According to PBEsol, ZnCaAsI [Pmm2] (remark: doubtful: it includes the strain energy of another functional's geometry) has a formation energy of -0.71 eV atom⁻¹. At the PBE0@PBE level, rock salt PbTe ((001)-plane biaxial strain: -1%) shows a theoretical band-gap energy of 1.52 eV. In the lab, unstrained PbTe (rock-salt, Fm-3m) shows a band gap of 0.3 eV.